{"formula": "reaction Ir(C2H4)2(Cp)* + H* → Ir(C2H4)2* + CpH* on Ir(211)", "xc": "RPBE//rev-vdW-DF2", "remark": "an adsorbate's ring lies on the surface, and has nearly left its metal; a lower path, on which other bonds change too, may exist; the path's real top is probably higher; only an estimate, as no saddle converged", "E_a relative to separately adsorbed reactants [eV]": 1.54}
{"formula": "a-InGaZnO₄ surface, OH coverage 6.9 nm⁻²", "case": "reaction O-H* + O-Zr(NEtMe)3* → (O)2Zr(NEtMe)2* + HNEtMe (later ligand exchange; following O-H* + Zr(NEtMe)4 → O-Zr(NEtMe)3* + HNEtMe; the grafted Zr is bonded to one O and one OH of the surface), slab model with a 1.16 nm² lateral cell", "xc": "rev-vdW-DF2//r2SCAN+rVV10", "remark": "r2SCAN+rVV10 missed its lab check on barriers; a higher saddle may lie on the way; may be largely strain; one patch of a glass that a learned potential made; other bonds change too; the forward barrier counts from a state in which a bond has already changed; the saddle covers only a later part of the step; the saddle covers only part of the step; the saddle may be that of another motion", "backward barrier from the adsorbed products [eV]": 0.78}
{"formula": "gas-phase ligand-exchange reaction Pt(CH₂CHCH₂)₂ + BH₃ → PtH(CH₂CHCH₂) + BH₂CH₂CHCH₂", "xc": "CCSD(T)//ωB97X-D3(BJ)", "remark": "not checked against measurements; its basis overbinds saddles with such heavy atoms, so the barrier is probably too low", "enthalpy of the singlet transition state for step 1 of 2 relative to the separated reactants at 298 K [kJ mol⁻¹]": 10.4}
{"formula": "HBr/Ge(100) at a coverage of 0.8 HBr per nm² (starting from the clean p(2×2) buckled-dimer surface)", "case": "recoil ejection of GeBr from the surface, one run with GeBr recoiling as a unit at an initial 7.327 eV along the outward normal, bound to the surface by 3 Ge–Ge bonds, its Ge starting 2.23 Å below the uppermost atom, 1.28 nm² supercell at 0 K", "xc": "r2SCAN molecular dynamics", "mag. moment on the GeBr (atomic spheres, 181.19 fs) [Bohr magnetons]": 0.24, "mag. moment on the GeBr (atomic spheres, 225.19 fs) [Bohr magnetons]": 0.35, "mag. moment on the GeBr (atomic spheres, 275.79 fs) [Bohr magnetons]": 0.36}
{"formula": "cubic BAs", "sg": "F-43m", "case": "Pt migration by the interstitial mechanism, path: the lowest for long-range travel, charge 0", "xc": "r2SCAN", "remark": "not checked against measurements", "activation energy for migration under hydrostatic strain, volume change -1.5% [eV]": 1.147, "activation energy for migration under hydrostatic strain, volume change +1.5% [eV]": 0.994, "lowest migration barrier over all orientations under -2% biaxial strain in the (001) plane [eV]": 1.146, "lowest migration barrier over all orientations under +2% biaxial strain in the (001) plane [eV]": 0.848, "migration energy at -1% strain under uniaxial stress along [110], most favorable orientation [eV]": 1.014}
{"formula": "H-doped anatase TiO₂ (I41/amd) with 0.781% of the O sites substituted (4.6×10²⁰ cm⁻³)", "case": "non-SOC calculation, ordered array of neutral impurities, host at its undoped r2SCAN lattice constants", "xc": "LAK on r2SCAN geometries", "remark": "the same calculation in HSE06 missed its lab check", "calculated ΔE_g (undoped host, same electron density, jellium background) [eV]": 0.021, "optical mass m_opt with the donors replaced by host atoms and jellium at the same free-electron count [mₑ]": 0.802, "unscreened plasma energy E_p of the undoped host with an equal conduction-electron density on a uniform positive background [eV]": 0.886}
{"formula": "the reaction cod* → cyclo[CH2CH2CHCHCH2CHCHCH]* + H* on Al/Cu-terminated θ-CuAl2(101)", "case": "cod: 1,5-cyclooctadiene", "xc": "optB88-vdW//rev-vdW-DF2", "remark": "the same calculation in rev-vdW-DF2 missed its lab check", "E_a from the adsorbed reactant [eV]": 0.93, "apparent activation energy relative to the gas-phase reactant [eV]": 0.16}
{"formula": "isolated Al_ad on Pt(111) (biaxial tension, ε = 1.5%)", "xc": "RPBE", "remark": "the same calculation in r2SCAN+rVV10 missed its lab check on metal adatoms; the program warned about an electronic state", "adatom binding energy relative to the free atom (negative = bound) [eV]": -4.514}
{"formula": "Y_i in a-Si:H ([H] = 10 at.%)", "case": "ensemble mean over amorphous models, lowest-energy site in each", "xc": "r2SCAN+rVV10 on r2SCAN geometries", "remark": "not checked against measurements; a learned potential made the glass; charge or spin leaves the guest in some cells; inside a band", "transition level ε(+2/+3) measured from the VBM [eV]": -0.10}
{"formula": "otherwise hydrogen-terminated Si(110) surface", "case": "band of the Si-Si stretch of SiH3 bonded to Si (mixed with the motion of the slab's own bonds; one mode per cell) at the reacting site after the step Si2H6(g) → SiH3* + SiH3* (at two bonded surface atoms (bare Si and bare Ge)), computational cell 1.3 nm² in area", "xc": "r2SCAN+rVV10", "remark": "the product may have lower forms", "avg. bond length (stretching bonds) [Å]": 2.358, "bond-parallel Cartesian force constant k_∥ between the two bonded atoms [eV/Å²]": 8.4}
{"formula": "a-In–Ga–Zn–O with cation ratio In:Ga:Zn = 1:4:1", "case": "O atom (bonded to 1 In, 2 Ga and 1 Zn; 2.44 Å from the defect) at interstitial H (charge -1; as a hydroxyl; nearest metals In at 2.4 Å, Ga at 2.5 Å, Ga at 2.7 Å, In at 2.8 Å and In at 2.8 Å)", "xc": "HSE06 on r2SCAN geometries", "remark": "such values missed their lab check; a learned potential made the glass; metals trap two of the electrons, and in HSE06 such forms are almost never as stable as charge +1; includes a lasting rearrangement of the glass", "C_Q(¹⁷O) [MHz]": -4.89}
{"formula": "Ru at the fcc Cu Σ13(320)[001] STGB", "case": "occupying Cu lattice sites, 4.34 solutes per nm²", "xc": "PBEsol + Landauer transport", "remark": "the same calculation in r2SCAN missed its lab check on pure metals' clean boundaries; what a magnetic solute adds depends strongly on the functional; the functionals differ on the solute's moment; may not be converged; its magnetic state is unsure", "solute-induced increase in specific grain boundary resistance [fΩ m²]": 0.468, "resistance-area product [fΩ m²]": 0.584, "electron reflection coefficient R (mean) [%]": 40.6, "Landauer conductance divided by cross-sectional area [×10¹⁵ S/m²]": 0.6950}
{"formula": "clean RuO₂(110) surface", "case": "etch step *OH + *OH → *O + H2O(g) (H2O forming from OH and a neighbouring OH; once the site has reacted with 2 HBr), periodic surface cell, 1.18 nm² in area", "xc": "r2SCAN+rVV10", "remark": "not checked against measurements; r2SCAN+rVV10's magnetism here may be an artefact; the initial surface may have a lower form", "activation barrier [eV]": 2.30, "backward barrier from the adsorbed product state [eV]": 1.25}
{"formula": "tetragonal (P42/nmc) Hf0.5Zr0.5O2 with Ga on 9.38% of the cation sites and V on 9.38% of the cation sites", "case": "stress-free, one quasi-random Hf13Zr13Ga3V3O64 cell", "xc": "PBEsol", "remark": "the same calculation in r2SCAN+rVV10 missed its lab check; the tetragonal cell is distorted, and is tetragonal only on average", "energy relative to the polar orthorhombic Pca2_1 phase [meV per formula unit]": -36.0}
{"formula": "α-cristobalite SiO₂ (101) slab, NH₂ coverage 4.9 nm⁻²", "case": "etch step (*O)3SiF + HF(g) → (*O)2SiF2 + *OH (HF breaking the Si-O back bond), simulation box with 1.63 nm² in-plane area", "xc": "transition-state theory on RPBE//r2SCAN+rVV10", "remark": "r2SCAN+rVV10 missed its lab check on barriers; the surface is metastable, as it has a lower form", "decadic logarithm of the barrier-crossing frequency per vacant site in s⁻¹ from the gas at 1 Torr and 25 °C": -16.9, "decadic logarithm of the barrier-crossing frequency per vacant site in s⁻¹ from the gas at 1 Torr and 250 °C": -8.6, "decadic logarithm of the barrier-crossing frequency per vacant site in s⁻¹ from the gas at 1 Torr and 600 °C": -4.1, "log10 of the rate constant in s⁻¹ for reaction from the adsorbed state at 25 °C": -13.4, "log10 of the rate constant in s⁻¹ for reaction from the adsorbed state at 250 °C": -2.4, "log10 of the rate constant in s⁻¹ for reaction from the adsorbed state at 600 °C": 3.5}
{"formula": "wurtzite AlN", "sg": "P63mc", "case": "B on Al's site next to Li on Al's site, charge -2, C1 symmetry, local vibrational mode: the only one, mainly a stretch of N-B", "xc": "RPBE at r2SCAN's lattice", "remark": "may lie within the host's longitudinal optical band", "ω_harm [cm-1]": 904}
{"formula": "the reaction Ti(CH2)(CH3)Cp2* → Ti(CH3)Cp2* + CH2* on Si/Ti-terminated Ti5Si3(0001)", "xc": "optB88-vdW//rev-vdW-DF2", "remark": "the same calculation in rev-vdW-DF2 missed its lab check; a bond is so stretched that an adsorbate may be little more than its pieces; the program warned about an electronic state; an adsorbate's ring lies on the surface, and has nearly left its metal; the barrier may be far too high, as the path may not begin at the reactant's lowest pose", "E_a from the adsorbed reactant [eV]": 0.77}
{"formula": "a CuInP2S6-type monolayer of CuGaP2S6", "case": "in a form with no polar shift, on its own relaxed lattice", "xc": "r2SCAN+rVV10", "remark": "not checked against measurements", "energy difference ΔE vs. the polar structure [meV per 10-atom cell]": 192.69}
{"formula": "diffusion of the Si vacancy along the coincidence interface of B20 CoSi(001) with N-terminated TiN(111)", "case": "6:15 supercell match, relative rotation 0°, with the strain (1.5% and -2.4%) applied to TiN", "xc": "r2SCAN", "remark": "this method missed its lab check; an idealized interface; the host has moments that may be an artifact; not relaxed in its magnetic state; r2SCAN probably overstates its magnetism; the interface was relaxed in a higher electronic state", "ΔE_seg (reference: same defect in bulk CoSi, negative = segregation favored) [eV]": -1.14}
{"formula": "a-HfO₂ with OH coverage of 6.7 nm⁻²", "case": "surface O atom (bonded to 3 Hf; 3.9 Å below the adsorbate-free surface's top heavy atom) beside reacted WCl6 (split into Cl5W (on Hf and O) and Cl (on Hf)), θ = 0.84 nm⁻²", "xc": "r2SCAN ΔSCF on r2SCAN+rVV10 geometries", "remark": "its lab check passed, but had no case like this; one small patch, and a learned potential made the glass; other products may be lower", "binding energy E_b of the oxygen 1s level with respect to the vacuum level of the surface without adsorbates (calibrated to one measured line) [eV]": 534.13, "O 1s chemical shift referenced to the substrate's own O 1s line [eV]": -0.21, "O 1s initial-state shift vs. the substrate line [eV]": -0.26, "O 1s core-level shift from the substrate line (final-state part only) [eV]": 0.05}
{"formula": "elementary step cyclo[CH(SiI₂)CHCHCHCH]_ads → cyclo[CH(SiI)CHCHCHCH]_ads + I_ads at the Si-terminated Mo₅Si₃(110) surface", "xc": "optB88-vdW//rev-vdW-DF2", "remark": "not checked against measurements; a bond is so stretched that an adsorbate may be little more than its pieces", "reaction energy E_rxn, non-interacting separate adsorbates [eV]": -0.58}
{"formula": "the reaction Al(C2H5)3* → Al(C2H5)2* + C2H5* on Al-terminated γ-TiAl(110) precovered with 7.3 Br per nm²", "case": "1.37 nm² cell", "xc": "harmonic transition-state theory on optB88-vdW//rev-vdW-DF2", "remark": "the same calculation in rev-vdW-DF2 missed its lab check on clean surfaces' barriers; the layer has a lower arrangement that the search missed; the saddle has no imaginary mode on a rigid slab; the surface itself rearranges; may include a further rebuilding of the surface; any barrier to entering the layer is left out; the saddle is mainly another motion than the bond's breaking; may be too fast, as any rise to the separated fragments isn't counted", "log10 of the reactive sticking probability at 300 °C, assuming no blocking by the layer": 0.0}
{"formula": "protonolysis reaction GeCl₄(g) + HN(CH₃)₂(g) → GeCl₃N(CH₃)₂(g) + HCl(g)", "xc": "transition-state theory with Eckart tunneling on ωB97M-V//ωB97X-D3(BJ)", "remark": "this method missed its lab check on rates", "base-10 logarithm of the limiting high-pressure rate constant k_∞ in cm³ molecule⁻¹ s⁻¹ at 100 °C": -18.5, "base-10 logarithm of the limiting high-pressure rate constant k_∞ in cm³ molecule⁻¹ s⁻¹ at 200 °C": -17.7, "base-10 logarithm of the limiting high-pressure rate constant k_∞ in cm³ molecule⁻¹ s⁻¹ at 300 °C": -17.2, "base-10 logarithm of the limiting high-pressure rate constant k_∞ in cm³ molecule⁻¹ s⁻¹ at 400 °C": -16.8}
{"formula": "bare Ag(111)", "case": "ordered monolayer of the alkyne C20H38 (R-C≡CH → RCC* + ½ H2, R = octadecyl), 4.63 molecules per nm², 1 per cell", "xc": "optB88-vdW on rev-vdW-DF2 geometries", "remark": "not checked against measurements; noisy by about 0.05 eV", "work function of the bare surface [eV]": 4.78}
{"formula": "non-crystalline In-Ga oxide of metal composition In:Ga = 2:1", "case": "Ga atom (bonded to 5 O at 1.88 to 2.11 Å), pristine, quenched model 6", "xc": "r2SCAN with semicore states", "remark": "such values missed their lab check; a learned potential made the glass", "C_Q(⁷¹Ga) [MHz]": -20.7}
{"formula": "Mn_Al substitutional defect at the 180° DW on (11-20) in wz-AlN", "case": "a-plane (armchair) inversion domain boundary, q = -1, one defect in every 107 Å² of boundary, no bowing during motion", "xc": "PBEsol on r2SCAN+rVV10 geometries", "remark": "not checked against measurements", "pristine-wall migration barrier for the same area of wall [eV]": 1.873}
{"formula": "m-zirconia", "case": "nearest-neighbor Ti_Zr–Ga_Zr pair, charge 0, spin 1/2, about C1 symmetry, nucleus: O with 3 Zr at 2.05 to 2.15 Å, 2.66 Å from the atom with the most spin", "xc": "r2SCAN on HSE06 geometries", "remark": "a lower, rearranged state exists", "quadrupolar coupling constant χ of oxygen-17 [MHz]": -0.78, "net spin within the atom's Voronoi cell [electrons]": 0.026}
{"formula": "CH2 adsorbed on Mo(110) precovered with 6.2 Br per nm²", "case": "1.12 nm² cell", "xc": "rev-vdW-DF2", "shortest interfacial C–Mo bond, adsorbate C to surface Mo [Å]": 2.20, "shortest interfacial H–Mo bond, adsorbate H to surface Mo [Å]": 1.98, "length of the longest C-H bond within the adsorbed species [Å]": 1.17}
{"formula": "A-lanthanum oxide", "case": "Ni_La defect, total magnetic moment 2 μB for q = -1 and 1 μB for q = -2, metastable configuration at q = -2", "xc": "HSE06 + one-dimensional multiphonon theory", "remark": "it has rearranged away from the named sites; one vibration describes it poorly; such values missed their lab check badly, and real capture can be far faster", "electron capture cross-section σ_n at 300 K via direct multiphonon emission, defect charge q = -1 before capture [cm²]": 4.2e-15, "electron capture cross-section σ_n at 150 K via direct multiphonon emission, defect charge q = -1 before capture [cm²]": 2.1e-15, "electron capture cross-section σ_n at 450 K via direct multiphonon emission, defect charge q = -1 before capture [cm²]": 5.1e-15, "nonradiative electron capture coefficient at 300 K, direct multiphonon emission, for a center initially in charge state -1 [cm³/s]": 4.8e-08, "E_σ for electron capture near 300 K, initial charge state q = -1 [eV]": 0.02}
{"formula": "fully strained Al₀.₂₅Ga₀.₇₅N epilayer on GaN(0001)", "case": "Ga atom (bonded to 3 N at 1.97 to 2.10 Å and 1 Ga at 2.67 Å; 1.8 Å from the defect's centre; 3.9 Å into the GaN from the interface at the N face (000-1) of GaN) at an N vacancy (charge -1; 3.6 Å into the GaN from the interface at the N face (000-1) of GaN) in a stack", "xc": "HSE06 ΔSCF", "remark": "atoms' shifts narrowly missed their lab check; one small model of the interface; the alloy is an ordered stand-in", "ΔE_B(Ga 2p) with respect to the mean E_B inside the GaN without the defect [eV]": -0.86}
{"formula": "gaseous MgCp(vinyl)⁺", "case": "doublet, cation of: (cyclopentadienyl)(vinyl)magnesium", "xc": "ωB97X-D3(BJ)", "Hirshfeld atomic charge of Mg [e]": 0.65, "Hirshfeld charge on the Cp ligand [e]": -0.03, "vinyl ligand charge (Hirshfeld) [e]": 0.39, "Hirshfeld atomic spin population of magnesium": 0.07, "sum of Hirshfeld atomic spin populations over the Cp ligand": 0.01, "Hirshfeld spin density on the vinyl ligand": 0.92}
{"formula": "bare NiO(100)", "case": "reaction Ni* + 2 Htfac(g) → Ni vacancy holding 2 H + Ni(tfac)2(g) (tfac = trifluoroacetylacetonate) at a top Ni atom (originally bonded to 5 O), 1.38 nm² cell", "xc": "ωB97M-V//r2SCAN+rVV10", "remark": "r2SCAN+rVV10 missed its lab check on which materials etch; another spin state is close in energy", "ΔE_rxn per atom removed (overall reaction) [eV]": 0.28}